Simulation summary

a freestanding (-111)-oriented monoclinic HfO₂ (P21/c) thin film with a thickness of 8 cation layers (with 4 × (O replaced by 2 F) on each face per 44 Å² cell) was studied in one-shot HSE06 on r2SCAN+rVV10 orbitals and geometries (remark: not checked against measurements; the k-mesh can miss a band edge), where its electron affinity E_vac − EC (bulk EC, avg. of both faces) equals 4.96 eV. a free-standing (100) film of 12 cation layers cut from antipolar orthorhombic (Pbca) ZrO2 (indexed on a 10.1 × 5.3 × 5.1 Å cell, bare) was studied in r2SCAN+rVV10 (remark: not checked against measurements; the k-mesh can miss a band edge), where its electron affinity E_vac − EC (bulk EC, avg. of both faces) equals 3.37 eV. Within one-shot HSE06 on r2SCAN+rVV10 orbitals and geometries, a Pca2_1 Hf₀.₅Zr₀.₅O₂ (011) slab in vacuum (8 cation layers) (polar axis c, Hf and Zr in alternate planes, with 1 HF taken up on each face per 37 Å² cell) (remark: not checked against measurements; it may have no barrier to the lower form; sensitive to the arrangement of H; only metastable; the k-mesh can miss a band edge) is found to have a depth of the bulk conduction band minimum below the vacuum level of the positive polar face of 1.98 eV and an electron affinity χ of the negatively poled surface, referenced to the bulk conduction band minimum of 3.91 eV.